Calculated properties

compound	symmetry	case	method	intragranular κ_lat along the a axis (grain size 100 nm) [W m-1 K-1]	b-axis lattice thermal conductivity of a single 100 nm grain [W m-1 K-1]	lattice thermal conductivity κ_L of an individual 100 nm crystallite along the c axis [W m-1 K-1]
MgSb	#61	at a temperature of 300 K	r²SCAN+rVV10	2.2	1.6	1.4
SrBON	#14	at a temperature of 300 K	r²SCAN	1.7	2.3	1.4
Ba2Sb2O7	Imma	at 600 K	r²SCAN	1.6	1.7	1.4
Sr5Ga2N4	#64	at a temperature of 600 K	r²SCAN	1.2	1.2	0.82
delta-AlO(OH)	#31	at a temperature of 300 K	r²SCAN	30	16	18
wurtsalt ZnZrN2	-	at a temperature of 600 K	r²SCAN	3.6	3.6	2.4
MgP2	#33	at a temperature of 300 K	r²SCAN	4.5	5.5	7.2
AmI2	#14	at a temperature of 300 K	r²SCAN+rVV10	0.40	0.65	0.50
Ta2Pd3S8	#55	at a temperature of 300 K	r²SCAN	1.5	1.3	20
InAlO3	#194	at a temperature of 600 K	r²SCAN	9.1	9.1	7.5
CsSbO2	C2/c	at 300 K	r²SCAN	1.1	0.51	2.1
Ba4SnP4	#137	at a temperature of 300 K	r²SCAN+rVV10	1.1	1.1	1.0